Simulation summary

Crystal & Symmetry & System & Functional & Remark & Result \\
\hline
breaking of the Ge–H bond in Ge(OH)3-H by aqueous HF2⁻ & - & associative pathway, 3 additional explicit waters, etchant concentration 1 mol/L & DLPNO-CCSD(T)/CBS//B3LYP-D4 plus ωB97M-V/SMD solvation & this method missed its lab check; the change with temperature is unreliable; ωB97M-V's barriers for Ge and SiGe are far above those from measured etch rates & base-10 logarithm of the per-bond Eyring rate in s⁻¹ at 80 °C and an etchant concentration of 1 mol L⁻¹ -7.7 \\
intermediate in the aqueous cleavage of the Si-N bond of Si(NHSiH3)2(OH)-NHSiH3 (a cluster model of silicon nitride) by acid hydrolysis with H3O⁺ & - & 3 further explicit waters, etchant at 1 mol/L, associative path; at this point: adduct & ωB97M-V/SMD//B3LYP-D4 & - & Wiberg index of the scissile Si–N bond to the leaving group 0.43; partial charge on the central Si from IAO population analysis 1.75 e; IAO charge on the leaving N -0.93 e \\
GaAs & F-43m & recoiling As atom, bonded to 4 Ga, 144-atom cell at 0 K, kicked about 3° off [110], 33° from pointing at a bonded neighbour, on a line that passes 0.2 Å from the As atom 4.0 Å ahead, one trajectory after a recoil of 27.1 eV & r2SCAN molecular dynamics & - & PKA displacement magnitude Δr(t = 5.37 fs) 0.45 Å; PKA displacement magnitude Δr(t = 8.15 fs) 0.67 Å; PKA displacement magnitude Δr(t = 12.56 fs) 1.00 Å; PKA displacement magnitude Δr(t = 19.21 fs) 1.43 Å; PKA displacement magnitude Δr(t = 26.37 fs) 1.85 Å; PKA displacement magnitude Δr(t = 40.45 fs) 2.55 Å \\
Ti substituting for Si at the (113) twin boundary in C54 TiSi2 & - & 2.79 solute atoms per nm², with a the shortest axis and c the longest & LAK + Landauer transport & the same calculation in r2SCAN missed its lab check on pure metals' clean boundaries; may not be converged & solute contribution to the specific grain boundary resistance 0.17 fΩ m²; areal resistance 1.83 fΩ m²; mean electron reflection probability 52.5 %; Landauer conductance divided by cross-sectional area 0.2867 ×10¹⁵ S/m² \\